We ran r2SCAN+rVV10 with HSE06 band edges on a WC(11-20) [P-6m2] contact to Zr3GeO8(101) [I-42m] (remark: this method failed a lab check: a barrier's change between two metals on one substrate) and found that its electron barrier is 1.78 eV and its hole barrier is 3.94 eV. We ran a dielectric-dependent hybrid+SOC on β-In0.25Ga1.75O3/β-Al0.75In0.25GaO3 on β-Ga2O3(001) and found that its electron barrier from the first layer into the second is 0.598 eV, its calculated first layer's gap is 4.86 eV and its calculated second layer's gap is 5.50 eV. When Pm-3m TaIr3(100) on P63/mmc GaSe(0001) is calculated with r2SCAN+rVV10 (remark: this method failed a lab check: work of separation), the work of separation is 1.21 J/m². We ran r2SCAN+rVV10 on Fm-3m Al(110) on P63/mcm Hf5Si3(10-10) and found that its work of separation is 3.44 J/m², its shortest distance across is 2.51 Å and its contact potential is 0.213 eV. We ran DFT (r2SCAN) on ilmenite-type CuVO3 (R-3) and found that its density is 5.47 g/cm³, its energy above competing phases is -4 meV/atom and its cohesive energy is 5.33 eV/atom. When the V3Sb(111) [Pm-3n]/MoTe2(0001) [P6_3/mmc] interface is calculated with r2SCAN+rVV10, the shortest distance across is 2.74 Å and the interface dipole is -0.583 eV. When P42/mbc SeO2(100) on P2/c GdTaO4(001) is calculated with r2SCAN+rVV10, the work of separation is 0.689 J/m², the shortest distance across is 1.73 Å and the interface dipole is 0.298 eV. When Fddd TiSi2(111) on Fm-3m BaO(100) is calculated with r2SCAN+rVV10 with HSE06 band edges (remark: this method failed a lab check: a barrier's change between two metals on one substrate), the electron barrier is 0.448 eV and the hole barrier is 2.78 eV.